| crystal | symmetry | theory | result |
|---|---|---|---|
| Ga3In3Y2 | Pmmm | r2SCAN | 4d-projected electron count per Y site in the occupied bands 2.4; centre of gravity of the occupied Y 4d states with respect to the Fermi energy -2.41 eV; 5s-projected electron count per In site in the occupied bands 1.1; centre of gravity of the occupied In 5s states with respect to the Fermi energy -5.66 eV; 5p-projected electron count per In site in the occupied bands 1.9; centre of gravity of the occupied In 5p states with respect to the Fermi energy -3.35 eV |
| NH4(HF)7F | P21/c | r2SCAN+rVV10 | average volume of nitrogen atoms by Bader partitioning 14.3 Å3; average volume of hydrogen atoms by Bader partitioning 1.5 Å3; average volume of fluorine atoms by Bader partitioning 16.9 Å3 |